r2SCAN meta-GGA run on HfTa2VC3 (No. 160), (0001) biaxial strain, ε = -2% finished: (0001) out-of-plane strain = 1.391 %